| crystal | symmetry | method | result |
|---|---|---|---|
| SbCH$_{3}$Cl$_{2}$ | P2$_{1}$/m | r²SCAN+rVV10 | ρ 2.87 g cm⁻³; crystal binding energy relative to isolated atoms 3.37 eV/atom |
| BeLiBO$_{3}$ | C222$_{1}$ | DFT-r2SCAN | ρ 2.97 g cm⁻³; energy relative to competing phases 57 meV per atom; crystal binding energy relative to isolated atoms 5.99 eV/atom |